Simulation summary

| compound | space group | case | functional | density of states within about 0.4 eV of the Fermi level [states/eV per atom] |
|---|---|---|---|---|
| rhombohedral scandium carbide (Sc5C) | R-3m | P at the C position (P_C), 1/4 substitution | optB86b-vdW | 1.401 |
| tetragonal Mg-Ti-Ga compound MgTiGa2 | P4/mmm | - | MS-B86bl | 0.412 |